r²SCAN+rVV10 run on 2×1-reconstructed Si(001) with rebonded SB steps, otherwise H-terminated, reaction SiHCl(g) → SiHCl* (addition to dangling bonds; the Si atom bridges the two sites) at two neighbouring rebonded atoms at a step's foot (bare Si and bare Si), A = 4.73 nm² per surface cell finished: zero-point correction to the reaction energy (from the separated reactants to the product) = 0.10 eV